At the r2SCAN+rVV10 level, GaN with 8.33% cation-site Gd doping in the layered-hexagonal (h-BN-type) phase, layers held planar (clamped to the wurtzite phase's (0001) plane at +1% biaxial strain, one quasi-random Ga44Gd4N48 cell) shows an effective CN of Ga of 3.1, a d_mean(Ga), bond length of 1.876 Å, an effective CN of Gd of 4.3, a d_mean(Gd), bond length of 2.215 Å, an effective CN of N of 3.0 and a d_mean(N), bond length of 1.879 Å. At the DLPNO-CCSD(T)/CBS//B3LYP-D4 plus ωB97M-V/SMD solvation level, the aqueous reaction Si(CH3)(OCH3)2(CH2OC(O)(C(CH3)(=CH2))) + H2O → Si(OH)(CH3)(OCH3)(CH2OC(O)(C(CH3)(=CH2))) + CH3OH (undissociated molecules at 1 mol/L in pure water, no explicit solvent) (remark: checked against only a few measurements) shows a ΔG of reaction (25 °C) of -8.5 kJ mol⁻¹. According to DFT-r2SCAN, an O atom (bonded to 1 In and 2 Ga; to 2 In and 1 Ga without the defect; 1.98 Å from the defect) at an O vacancy holding one H (charge +1; as H on metal; the missing O was bonded to 1 In and 2 Ga; nearest metals Ga at 1.8 Å, Ga at 2.2 Å, In at 2.5 Å, Ga at 2.8 Å and In at 3.6 Å) in amorphous In-Ga oxide (In:Ga = 1:1) (remark: such values missed their lab check; a learned potential made the glass) has a ¹⁷O quadrupole coupling constant (C_Q) of 6.39 MHz and a quadrupolar asymmetry of 0.21. At the r2SCAN+rVV10//PBE0-D3(BJ) level, the gas-phase reaction Al(N(CH3)2)2(MeCp) → Al(N(CH3)2)2 + MeCp (remark: not checked against measurements) shows a reaction enthalpy at 298 K of 293.2 kJ mol⁻¹. At the B2GP-PLYP-D3(BJ)//ωB97X-D3(BJ) level, gas-phase negative ion formation via e⁻ + GeHF2 → GeHF + F⁻ (remark: not checked against measurements) shows a minimum energy thermochemically required for the reaction at 0 K of 0.50 eV. At the DFT-r2SCAN level, the recoil ejection of SiCl from the surface of initially clean Si(100)-p(2×2) (asymmetric dimers) with 6.8 Cl/nm² added (kick along the outward normal to the group SiCl as a whole, which has 3 Si-Si bonds to the surface and whose Si lies 1.94 Å below the highest atom, 1.18 nm² cell at 0 K) (remark: this method missed its lab check on differences between elements' cohesive energies) shows a neutral SiCl removal energy at frozen geometry of 6.24 eV. According to harmonic transition-state theory on rev-vdW-DF2, the elementary step Mo(C2H5)I3* + * → MoI3* + C2H5* on Mo(110) (remark: this method missed its lab check on barriers; a bond is so stretched that an adsorbate may be little more than its pieces; the barrier may be too low, as DFT didn't follow the whole path) has a log10 kb (s⁻¹ per site, unit coverages) at 300 °C of 5.9. At the rev-vdW-DF2//r2SCAN+rVV10 level, acetylacetone (enol) adsorbed on 4H-SiC(0001), with one OH on each top Si atom (coverage 1.02 per nm², intact) (remark: not checked against measurements; an idealized termination) shows an adsorption energy (negative if bound) of -0.53 eV.